crystal	space group	functional	m_h* along b [m₀]	m_h* (∥ c) [m₀]
monoclinic Cs3 F6 K2 Tl1	C2/m	r²SCAN	1.5	7.9